{"formula": "Ca2Au6Sb", "sg": "P-3m1", "case": "(21-30) surface", "xc": "r²SCAN", "surface energy [J/m2]": 0.70}
{"formula": "RuV3Ta2", "sg": "No. 194", "xc": "r2SCAN+rVV10", "energy of formation [eV/atom]": -0.29}
{"formula": "melilite-type strontium magnesium disilicate", "xc": "r2SCAN+rVV10", "energy of formation [eV/atom]": -3.29, "measured": "formation enthalpy = -921.74 kcal/mol, or -3.3309 eV/atom (298 K)"}
{"formula": "ErTl3Se3(0001) slab", "sg": "No. 148", "xc": "r²SCAN", "remark": "4f levels left out", "ionization energy [eV]": 4.15}